Computed values

We ran PBEsol on CeNi2Al3 in P6/mmm and found that its longitudinal speed of sound is 6.15 km/s, its transverse speed of sound is 3.60 km/s and its Debye temperature is 473 K.